Calculated properties

orthorhombic CuNiLa2 in Amm2, orthorhombic; HSE06; polycrystalline transverse sound velocity 1.205 km s⁻¹; θD^el 139.7 K
orthorhombic PtCu3Mo4 in Cmm2, orthorhombic; PBEsol; formation energy per atom 0.08 eV/atom
tetragonal Nb3Ta2Ti in P4/mmm, tetragonal, ε_[110] = -3%, uniaxial; PBEsol; N(E) within ~0.2 eV of EF 1.615 states/eV per atom; elastic strain energy 4.930 meV per atom; axial stress under uniaxial loading (tensile positive) -2.942 GPa
rhombohedral Sr2KO6I in R-3, rhombohedral, under biaxial strain of +1.5% in the (11-20) plane; vdW-DF3-opt2 (remark: doubtful: the cells may differ in a second way, such as a distortion that only some of them made, so their differences needn't come from the stated change); calculated band-gap energy 2.66 eV
trigonal GaIn6ScN8 in P3m1, trigonal; PET-OMAD-S (machine-learned potential); GH 51.92 GPa; E_Hill 138.6 GPa; elastic stiffness constant C11 216.3 GPa; elastic stiffness constant C12 112.1 GPa; elastic stiffness constant C13 92.89 GPa; elastic stiffness constant C33 229.3 GPa
rhombohedral AuK3C4N4 in R3c, rhombohedral; PBEsol (remark: doubtful); electron effective mass 8.65 m₀
rhombohedral Ba3P2Se8 in R-3m, rhombohedral; r2SCAN; softest optical mode frequency at q = 0 (negative if unstable) -36.85 cm⁻¹
tetragonal niobium trialuminide in P4/mmm, tetragonal; PBEsol (remark: without LO-TO splitting); maximum zone-center phonon frequency (no LO-TO splitting) 302 cm⁻¹
In2Al2N3As in C2; HSE06; calculated band-gap energy 0.91 eV
tetragonal LiRh2Zr in P4/mmm, tetragonal; PET-OMat-S (machine-learned potential); formation energy per atom -0.61 eV/atom
monoclinic LaAcCs2S4 in P2/m, monoclinic; PET-MAD-S 1.6 (machine-learned potential); compression modulus 41 GPa
orthorhombic Mg2OS in Pmmn, orthorhombic; HSE06; calculated band-gap energy 4.36 eV
hexagonal CuPdBa2P2 in P-6m2, hexagonal; vdW-DF-cx; N(E) within ~0.2 eV of EF 0.307 states/eV per atom
monoclinic V4C3 in C2/m, monoclinic; PET-MAD-S 1.6 (machine-learned potential); GH 132.1 GPa; E_Hill 331.5 GPa; ν (Hill average) 0.255; longitudinal acoustic velocity (polycrystalline average) 8.334 km s⁻¹; polycrystalline transverse sound velocity 4.782 km s⁻¹; θD^el 737.9 K
monoclinic Au2Pt in C2/m, monoclinic; HSEsol; N(E) within ~0.2 eV of EF 0.335 states/eV per atom
tetragonal GaBa2 in I4/mmm, tetragonal; PET-MAD-S 1.6 (machine-learned potential) (remark: without LO-TO splitting); maximum zone-center phonon frequency (no LO-TO splitting) 109 cm⁻¹